{"compound": "calcium iridium silicide Ca2IrSi", "space_group": "R3m", "method": "r2SCAN+rVV10", "elastic constant C11 [GPa]": 101, "elastic constant C12 [GPa]": 54.4, "elastic constant C13 [GPa]": 15.6, "elastic constant C33 [GPa]": 42.4, "elastic constant C44 [GPa]": 6.2, "elastic constant C14 [GPa]": 3.0}
{"compound": "Ta3K3Si2O13", "space_group": "P-62m", "method": "r²SCAN", "elastic constant C11 [GPa]": 269, "elastic constant C12 [GPa]": 106, "elastic constant C13 [GPa]": 19.5, "elastic constant C33 [GPa]": 241, "elastic constant C44 [GPa]": 65.2}